Simulation summary

Crystal & Space group & System & Functional & Remark & Effective mass of electrons [m₀] \\
\hline
PbCd3Se4 & Cm & +1.2% biaxial strain in the (100) plane & PW91 & doubtful: the k-points may have missed a band edge, or a crossing of bands & 0.30 \\
InGaAl2O6 & Cm & -0.5% isotropic strain within the (001) plane & PBE & - & 0.28 \\
MnTi2PbO6 & R3 & - & PBEsol & doubtful & 2.42 \\
HfZr3O8 & P-4m2 & +3.6% uniaxial strain along [001], other dimensions held & PBE & - & 0.99 \\
titanium orthosilicate (TiSiO4) & P-3m1 & - & PBE & - & 1.27 \\
Cd4Te3Se & P-43m & +3.6% [001]/[110] shear strain & LDA & - & 0.04 \\
Cd2HgF6 & P-3m1 & -3% isotropic strain within the (0001) plane & LDA & - & 0.37 \\
PbSnO2 & Pma2 & - & LDA & - & 0.32 \\